Calculated properties

Compound  Symmetry  System  Functional  Remark  Result
ordered Hf0.5Zr0.5O2  Pc  W_Hf–Ga_Hf center, polar orthorhombic phase, Hf and Zr in alternate (001) planes, charge -1, spin 1, about C1 symmetry, nucleus: O with 1 W at 1.99 Å and 2 Zr at 2.03 to 2.14 Å, 1.99 Å from the atom with the most spin  HSE  -  ¹⁷O HFC principal value A_ii (lowest in magnitude) 1.32 MHz; ¹⁷O HFC principal value A_ii (second largest in magnitude) -3.94 MHz; principal component of A(¹⁷O) with the largest absolute value 6.93 MHz; A_iso^core(¹⁷O) 1.89 MHz
SiC  P6_3mc  substitutional Mo on the Si site at the C core of the basal 30° Shockley partial dislocation, 4H polytype, Burgers vector 1/3⟨1-100⟩, line along ⟨11-20⟩, glide plane (0001), core structure: glide set, with its core atoms paired along the line, one defect per 12.3 Å of line  HSE06 on r2SCAN geometries  not checked against measurements  0/-1 charge-state transition energy in the bulk crystal, away from the dislocation, referenced to the bulk valence band edge 3.08 eV
α-quartz GeO2  -  Hf_Ge–Hf_Ge center, charge +1, spin 1/2, about C1 symmetry, nucleus: Ge with 4 O at 1.73 to 1.74 Å, 3.36 Å from the atom with the most spin  HSE  a lower, rearranged state exists  Voronoi spin population of the atom -0.001 electrons; integrated p spin density inside the atomic PAW sphere -0.001 electrons
amorphous In-Ga mixed oxide with a molar In-to-Ga ratio of 3:1  -  In atom (bonded to 5 O and 2 H; to 6 O without the defect; 2.31 Å from the defect) at an O vacancy holding two H (charge 0; as two H on metals; the missing O was bonded to 2 In and 2 Ga; nearest metals Ga at 1.8 Å, In at 2.3 Å, Ga at 2.5 Å, In at 2.6 Å and Ga at 3.5 Å)  HSE06 on r2SCAN geometries  such values missed their lab check, which had only other elements; a learned potential made the glass  ¹¹⁵In quadrupolar coupling constant C_Q -237 MHz
(100)-oriented Si0.5Ge0.5 in the 2×1 dimer reconstruction with one chemisorbed Cl at every dimer atom  -  C atom (in C8H24HfN4; bonded to 3 H and N; C-N 1.48 Å; one of 2 alike) of reacted Hf(NMe2)4 (turned into C8H24ClHfN4 (with Cl from the slab, on Si)), surface coverage 0.82 nm⁻²  PBEsol ΔSCF on r2SCAN+rVV10 geometries  not checked against measurements; one random arrangement of the alloy; other products may be lower  C 1s CLS referenced to C bonded to 3 H and N in free Hf(NMe2)4, average of 8 like atoms -0.44 eV
amorphous 4:1:1 indium-gallium-zinc oxide  -  In atom (with a share of the trapped electrons; neighbours O at 2.15, 2.20, 2.26, 2.37 and 2.51 Å; nearest metal Ga at 2.81 Å; 1.71 Å from the defect) at an O vacancy with one H 2.6 Å away (charge -1; as H on metal; the missing O was bonded to 3 In and 1 Zn; the metals nearest to the vacant site are Ga at 1.7 Å, In at 1.7 Å, In at 2.5 Å, In at 2.9 Å and Zn at 3.2 Å)  HSE06 on r2SCAN geometries  such values missed their lab check, which had only other elements; a learned potential made the glass; metals trap two of the electrons, and in HSE06 such forms are almost never as stable as charge +1  ¹¹⁵In quadrupolar coupling constant C_Q -205 MHz; EFG tensor asymmetry 0.31
SiBrN(CH3)2* → N(CH3)2* + SiBr* on the Si-terminated HfSi(210) surface (b < c < a)  -  -  RPBE//rev-vdW-DF2  not checked against measurements  reaction energy with each species adsorbed separately 0.22 eV
baddeleyite-type HfO2  -  Li_i–Zr_Hf center, defect charge of +1  r²SCAN  such values missed their lab check  initial-state O 1s BE shift vs. the perfect crystal (avg. of 2 atoms, 3.1 Å from defect center) 0.29 eV; O 1s XPS binding energy shift from the pristine host (initial-state approximation, one atom 3.3 Å away from the defect center) 0.15 eV; O 1s XPS binding energy shift from the pristine host (initial-state approximation, one atom 3.6 Å away from the defect center) 0.18 eV; O 1s XPS binding energy shift from the pristine host (initial-state approximation, one atom 3.7 Å away from the defect center) 0.19 eV; O 1s XPS binding energy shift from the pristine host (initial-state approximation, one atom 3.9 Å away from the defect center) 0.34 eV; O 1s XPS binding energy shift from the pristine host (initial-state approximation, one atom 4.0 Å away from the defect center) 0.33 eV
amorphous In-Ga-Zn oxide (In:Ga:Zn = 1:3:6)  -  O atom (neighbours Ga at 1.86 Å (which has 4 O), Zn at 1.91 Å (4 O), Zn at 2.00 Å (4 O), Zn at 2.14 Å (5 O); 3.31 Å from the defect) at an O vacancy with one H 3.7 Å away (charge -1; as H on metal; the missing O was bonded to 1 Ga and 3 Zn; the metals nearest to the vacant site are Ga at 1.3 Å, Ga at 1.7 Å, Zn at 2.3 Å, Zn at 3.3 Å and Zn at 3.4 Å)  r²SCAN  not checked against measurements; a learned potential made the glass; metals trap two of the electrons, and in HSE06 such forms are almost never as stable as charge +1; without the cell's charged background, about 0.2 eV higher per unit of positive charge; with the core hole its sign may differ  initial-state chemical shift of the O 1s binding energy from its mean in the defect-free film -0.09 eV; defect-induced initial-state shift in the O 1s binding energy of the same atom -0.48 eV
adsorbate-free amorphous Al2O3  -  etch step (*Br)(*O)(*OH)2AlBr2 → the surface without it + AlBr3(g) (AlBr3 leaving; once the site has reacted with 3 HBr), at the Al that starts bonded to O at 1.86, O at 1.92, O at 1.96, Br at 2.42, Br at 2.60 and Br at 2.65 Å, whose 1.92 Å bond breaks, whose 1.86 Å bond breaks, whose 1.96 Å bond breaks, 1.11 nm² cell  r2SCAN+rVV10  one patch of a glass that a learned potential made; the saddle covers only part of the step; the saddle may be that of another motion; so low a frequency is only rough  lower bound on the magnitude of the TS imaginary frequency 30 1/cm
ordered Ga0.875Al0.125As  F-43m  Na_Al defect, ordered compound, μ_i set to the pure elements  r2SCAN with HSE06 band edges  not checked against measurements  defect formation energy at mid-gap 2.50 eV; preferred defect charge q with the electron chemical potential at mid-gap -2 e
GaP  -  Te_P–O_P center, charge +1, spin 1/2, about C1 symmetry, nucleus: P with 4 Ga at 2.34 to 2.36 Å, 2.36 Å from the atom with the most spin  PBEsol on HSE06 geometries  this charge is never the stable one  Voronoi spin population of the atom 0.046 electrons
InF3(01-12)  -  ligand transfer F* + AlCl(CH3)2 → Cl* + AlF(CH3)2, which hands Cl to a top In atom (originally bonded to 6 F; already with 2 Cl in place of as many F), 1.17 nm² cell  r2SCAN+rVV10  -  ZPE contribution to the adsorption energy of the unreacted adsorbed state 0.08 eV
wurtzite AlN  P63mc  Ga on Al's site next to Mg on Al's site, charge 0, spin 1/2, about Cs symmetry, nucleus: Al with 4 N at 1.88 to 1.89 Å, 2.89 Å from the atom with the most spin  r2SCAN on HSE06 geometries  -  aluminum-27 nuclear quadrupole coupling eQV_zz/h 1.44 MHz; Voronoi spin population of the atom -0.005 electrons
the second transition state in the aqueous cleavage of the Sn-O bond of Sn(OH)3-OSi(OH)3 (a cluster model of a silicate of Sn) by HF2⁻  -  3 further explicit waters, etchant at 1 mol/L, a path on which the metal first binds the new group; at this point: Sn-F forms and 2 H transfers  B3LYP-D4/C-PCM  -  d(Sn–O) for the bond to the leaving group 2.048 angstrom; imaginary frequency magnitude 72 1/cm; d(Sn–F) of the forming bond 3.139 angstrom; bond angle between the attacking and departing groups 85 degrees
interstitial O in the SiO2/Si(111) interface region  -  0.7 Å into the Si from interface 1, bonded to 2 Si at charge 0 and to 2 Si at charge -2, E_F at the Si VBM, vs. O2 molecules  HSE  one site in one model; not checked against measurements  formation energy for a defect charge of 0 -3.45 eV